First-principles data

When Mn on B's site in BN [F-43m] (in its lowest form at each charge) is calculated with DFT (r2SCAN) (remark: the spin is unsure; not checked against measurements), the relaxation volume in charge state 0 is 10.3 Å^3, the minimum dE_f/dε over defect orientations for biaxial tensile strain in the (001) plane, charge state 0 is -485 meV/%, the largest (most positive or least negative) strain derivative of the formation energy among defect orientations, (001) biaxial tension, q = 0 is -351 meV/%, the minimum ∂E_form/∂ε over orientations, uniaxial tension along [110] with lateral relaxation, charge state 0 is -244 meV/% and the rate of change of the formation energy with uniaxial-stress tensile strain along [110], q = 0, highest value over orientations is -177 meV/%.
We ran hybrid DFT (HSE06) on B on Si's site in diamond cubic Si [Fd-3m] (in its lowest form at each charge) and found that its defect relaxation volume in charge state -1 at EF = E_VBM is -18.3 Å^3, its relaxation volume of the defect with charge -1, electron chemical potential at the CBM is -15.5 Å^3, its formation energy shift per percent of tensile biaxial (001) strain, q = -1, at EF = EV is 141 meV/% and its strain sensitivity of the charged-state formation energy at the VBM, q = -1, uniaxial tensile stress along [110], signed per unit tensile strain is 66 meV/%.
We ran r2SCAN (VASP) on S_Si at a triple Shockley stacking fault (3SSF) of type (5,3) on (0001) in CSi [P6₃mc, #186] (polytype 4H, Zhdanov numbers along the outward normal of the Si face, net charge 0) and found that its relaxation volume far from the fault is 3.9 Å^3.
We ran DFT (r2SCAN) on V_O-Hᵢ in bromellite (BeO) (ground-state configuration in each charge state) (remark: not checked against measurements) and found that its defect relaxation volume in charge state -1 at EF = E_VBM is 3.5 Å^3, its relaxation volume of the defect with charge -1, electron chemical potential at the CBM is -4.4 Å^3, its formation energy shift per percent of tensile biaxial (001) strain, q = -1, at EF = EV is -117 meV/%, its strain derivative of the defect formation energy for uniaxial stress along [100] (tensile strain positive), charge state -1, EF at the VBM, minimum over defect orientations is -62 meV/% and its max ∂E_form/∂ε for [100] uniaxial stress, tension positive, maximum taken over orientations, charge state q = -1, εF = VBM is -35 meV/%.
When Nᵢ-Nᵢ in m-HfO₂ (ground-state configuration in each charge state) is calculated with DD-r2SCAN (remark: not checked against measurements), the relaxation volume in charge state 0 is 13.1 Å^3, the slope of the defect formation energy versus biaxial strain in the (001) plane (tensile positive) for charge state 0 is -99 meV/% and the strain coefficient of the formation energy for uniaxial stress along [100], tension positive, charge state q = 0 is -55 meV/%.
When Nᵢ in argutite (GeO₂) (in the most stable geometry along its diffusion pathway) is calculated with DFT (PBEsol) (remark: not checked against measurements), the defect relaxation volume in charge state +1 at EF = E_VBM is 12.1 Å^3 and the relaxation volume of the defect with charge +1, electron chemical potential at the CBM is 20.3 Å^3.
When S_N in β-N₄Si₃ (ground-state configuration in each charge state) is calculated with DFT (r2SCAN) (remark: not checked against measurements), the defect relaxation volume in charge state -3 at EF = E_VBM is 2.9 Å^3, the relaxation volume of the defect with charge -3, electron chemical potential at the CBM is -4.0 Å^3, the formation energy shift per percent of tensile biaxial (001) strain, q = -3, at EF = EV is 175 meV/%, the strain derivative of the defect formation energy for uniaxial stress along [100] (tensile strain positive), charge state -3, EF at the VBM, minimum over defect orientations is -8 meV/% and the max ∂E_form/∂ε for [100] uniaxial stress, tension positive, maximum taken over orientations, charge state q = -3, εF = VBM is 108 meV/%.
We ran DD-r2SCAN on Sr_Zr in monoclinic O₂Zr [P2₁/c, #14] (ground-state configuration in each charge state) (remark: not checked against measurements) and found that its defect relaxation volume in charge state -2 at EF = E_VBM is 14.5 Å^3, its relaxation volume of the defect with charge -2, electron chemical potential at the CBM is 13.9 Å^3, its formation energy shift per percent of tensile biaxial (001) strain, q = -2, at EF = EV is -313 meV/% and its strain sensitivity of the charged-state formation energy at the VBM, q = -2, uniaxial tensile stress along [100], signed per unit tensile strain is -150 meV/%.
We ran DD-r2SCAN on N_O-V_La in hexagonal La₂O₃ (ground-state configuration in each charge state) (remark: not checked against measurements) and found that its defect relaxation volume in charge state +2 at EF = E_VBM is 6.9 Å^3, its relaxation volume of the defect with charge +2, electron chemical potential at the CBM is 7.9 Å^3, its formation energy shift per percent of tensile biaxial (001) strain, q = +2, at EF = EV is 82 meV/%, its strain derivative of the defect formation energy for uniaxial stress along [100] (tensile strain positive), charge state +2, EF at the VBM, minimum over defect orientations is 14 meV/% and its max ∂E_form/∂ε for [100] uniaxial stress, tension positive, maximum taken over orientations, charge state q = +2, εF = VBM is 17 meV/%.
We ran DD-r2SCAN on Mo_Al in corundum (Al₂O₃) (ground-state configuration in each charge state) (remark: not checked against measurements) and found that its relaxation volume in charge state 0 is 9.3 Å^3.
When Gaᵢ in β-Ga₂O₃ [C2/m, #12] (ground-state configuration in each charge state) is calculated with DFT (r2SCAN) (remark: not checked against measurements), the defect relaxation volume in charge state +3 at EF = E_VBM is 16.2 Å^3, the relaxation volume of the defect with charge +3, electron chemical potential at the CBM is 37.8 Å^3, the formation energy shift per percent of tensile biaxial (001) strain, q = +3, at EF = EV is -219 meV/% and the strain sensitivity of the charged-state formation energy at the VBM, q = +3, uniaxial tensile stress along [100], signed per unit tensile strain is -65 meV/%.
We ran DFT (r2SCAN) on O_As-Hᵢ in cubic AsGa (ground-state configuration in each charge state) and found that its defect relaxation volume in charge state +2 at EF = E_VBM is 9.9 Å^3, its relaxation volume of the defect with charge +2, electron chemical potential at the CBM is 45.4 Å^3, its minimum dE_f/dε over defect orientations for biaxial tensile strain in the (001) plane, q = +2, EF at the VBM is -78 meV/%, its largest (most positive) strain derivative of the formation energy among defect orientations, (001) biaxial tension, charge state +2, Fermi level at the valence band maximum is 3 meV/%, its strain derivative of the defect formation energy for uniaxial stress along [110] (tensile strain positive), charge state +2, EF at the VBM, minimum over defect orientations is -41 meV/% and its max ∂E_form/∂ε for [110] uniaxial stress, tension positive, maximum taken over orientations, charge state q = +2, εF = VBM is 38 meV/%.
When V_As-Hᵢ in cubic AsB (ground-state configuration in each charge state) is calculated with hybrid DFT (HSE06) (remark: not checked against measurements), the defect relaxation volume in charge state +1 at EF = E_VBM is 3.6 Å^3, the relaxation volume of the defect with charge +1, electron chemical potential at the CBM is 2.5 Å^3, the formation energy shift per percent of tensile biaxial (001) strain, q = +1, at EF = EV is -49 meV/%, the strain derivative of the defect formation energy for uniaxial stress along [110] (tensile strain positive), charge state +1, EF at the VBM, minimum over defect orientations is -37 meV/% and the max ∂E_form/∂ε for [110] uniaxial stress, tension positive, maximum taken over orientations, charge state q = +1, εF = VBM is -11 meV/%.
When Zrᵢ in wurtzite GaN (in the most stable geometry along its diffusion pathway) is calculated with hybrid DFT (HSE06) (remark: a rival form or path lies close; not checked against measurements), the defect relaxation volume in charge state +2 at EF = E_VBM is 24.9 Å^3 and the relaxation volume of the defect with charge +2, electron chemical potential at the CBM is 37.1 Å^3.
When Hf_In-V_In in GaInO₄Zn [P2/m, #10] (ordered cation distribution, stable (not metastable) configuration for each charge state) is calculated with HSEsol (remark: not checked against measurements), the defect relaxation volume in charge state -1 at EF = E_VBM is 0.5 Å^3 and the relaxation volume of the defect with charge -1, electron chemical potential at the CBM is -3.1 Å^3.
When Cr on Hf's site in HfZrO4 [Pc] (an ordered alloy, in its lowest form at each charge) is calculated with DFT (r2SCAN) (remark: not checked against measurements), the defect relaxation volume in charge state -1 at EF = E_VBM is -0.9 Å^3 and the relaxation volume of the defect with charge -1, electron chemical potential at the CBM is -3.0 Å^3.
We ran DFT (r2SCAN) on interstitial F in RhAl [Pm-3m] and found that its Ω_rel (supercell size: 216 sites) is 15.0 Å^3, its separation between the defect atom and its nearest Al neighbour is 1.77 Å and its QTAIM charge of the F defect atom is -1.02 e.
We ran DFT (r2SCAN) on Al_Pd in AlPd [P2₁3, #198] and found that its Ω_rel (supercell size: 128 sites) is 3.1 Å^3 and its Bader net charge of the aluminum atom in the antisite defect is 0.68 e.
When Ag_Mg in periclase (MgO) (ground-state configuration in each charge state) is calculated with DD-r2SCAN (remark: not checked against measurements), the relaxation volume in charge state 0 is 7.5 Å^3.
When Zn_C in diamond (C) (ground-state configuration in each charge state) is calculated with DFT (r2SCAN), the defect relaxation volume in charge state -2 at EF = E_VBM is 10.6 Å^3, the relaxation volume of the defect with charge -2, electron chemical potential at the CBM is 9.0 Å^3, the formation energy shift per percent of tensile biaxial (001) strain, q = -2, at EF = EV is -535 meV/% and the strain sensitivity of the charged-state formation energy at the VBM, q = -2, uniaxial tensile stress along [110], signed per unit tensile strain is -264 meV/%.
When P on Ni's site in NiSi2 [Fm-3m] is calculated with DFT (PBEsol) (remark: not checked against measurements), the Ω_rel is 8.5 Å^3, the strain derivative of the formation energy under tensile biaxial strain in the (001) plane is -49 meV/% and the ∂E_form/∂ε for [100] uniaxial loading with free lateral relaxation, tensile strain positive is -14 meV/%.
When Co on Cu's site next to a vacancy of Cu in Cu [Fm-3m] (in the lowest form on its migration path) is calculated with RPBE (remark: a rival form or path lies close; the same calculation in PBEsol missed its lab check), the Ω_rel is -4.8 Å^3.
We ran DFT (r2SCAN) on Si on Nb's site in Nb [Im-3m] and found that its Ω_rel (supercell size: 216 sites) is -5.9 Å^3, its separation between the defect atom and its nearest Nb neighbour is 2.84 Å and its QTAIM charge of the Si defect atom is -1.20 e.
When Ge on N's site in wurtzite AlN [P63mc] (in its lowest form at each charge) is calculated with DFT (r2SCAN) (remark: not checked against measurements), the defect relaxation volume in charge state +1 at EF = E_VBM is 17.3 Å^3, the relaxation volume of the defect with charge +1, electron chemical potential at the CBM is 24.0 Å^3, the formation energy shift per percent of tensile biaxial (001) strain, q = +1, at EF = EV is -292 meV/%, the strain derivative of the defect formation energy for uniaxial stress along [100] (tensile strain positive), charge state +1, EF at the VBM, minimum over defect orientations is -128 meV/% and the max ∂E_form/∂ε for [100] uniaxial stress, tension positive, maximum taken over orientations, charge state q = +1, εF = VBM is -57 meV/%.
We ran DFT (r2SCAN) on P on Si's site next to interstitial H in α-quartz SiO2 [P3221] (in its lowest form at each charge) (remark: not checked against measurements) and found that its relaxation volume in charge state 0 is 4.0 Å^3, its slope of the defect formation energy versus biaxial strain in the (001) plane (tensile positive) for charge state 0 is -7 meV/%, its minimum ∂E_form/∂ε over orientations, uniaxial tension along [100] with lateral relaxation, charge state 0 is -29 meV/% and its rate of change of the formation energy with uniaxial-stress tensile strain along [100], q = 0, highest value over orientations is 24 meV/%.
We ran DFT (PBEsol) on Ga_Co in alpha-Co (remark: the same calculation in RPBE missed its lab check) and found that its Ω_rel is 2.1 Å^3, its strain derivative of the formation energy under tensile biaxial strain in the (001) plane is -42 meV/% and its ∂E_form/∂ε for [100] uniaxial loading with free lateral relaxation, tensile strain positive is -12 meV/%.
We ran DFT (r2SCAN) on the bound O–vacancy pair, with the vacancy on the Ta site, in NTa [P6̄2m, #189] (lowest-energy Ta site, O coordinated by 3 Ta and 6 N) (remark: rough, from a coarse k-mesh) and found that its Ω_rel is 2.5 Å^3.
We ran DFT (r2SCAN) on Irᵢ in IrSi [Pnma, #62] (in an interstitial hole (non-split), lowest formation energy among the sites found) (remark: the perfect crystal would probably distort at 0 K; the crystal distorts easily, so it may depend on the cell) and found that its Ω_rel (supercell size: 96 sites) is 18.6 Å^3 and its net atomic charge of interstitial Ir from Bader analysis is -1.86 e.
When V_Pt in Pt₂Si [I4/mmm, #139] is calculated with DFT (r2SCAN), the Ω_rel (supercell size: 216 sites) is -6.0 Å^3 and the shortest vacancy–Si distance is 2.37 Å.
When Pd on Au's site in Au [Fm-3m] is calculated with DFT (PBEsol) (remark: this method missed its lab check), the Ω_rel is -2.7 Å^3, the strain derivative of the formation energy under tensile biaxial strain in the (111) plane is 19 meV/% and the ∂E_form/∂ε for [100] uniaxial loading with free lateral relaxation, tensile strain positive is 2 meV/%.
We ran DFT (PBEsol) on a vacancy of Si in α-MoSi2 [I4/mmm] (remark: not checked against measurements) and found that its Ω_rel is -3.3 Å^3, its strain derivative of the formation energy under tensile biaxial strain in the (001) plane is 253 meV/% and its ∂E_form/∂ε for [100] uniaxial loading with free lateral relaxation, tensile strain positive is 94 meV/%.
We ran DFT (r2SCAN) on Hᵢ in AlCu [C2/m, #12] (β = 125°) and found that its Ω_rel (supercell size: 240 sites) is 2.2 Å^3, its separation between the defect atom and its nearest Cu neighbour is 1.64 Å and its QTAIM charge of the H defect atom is -0.80 e.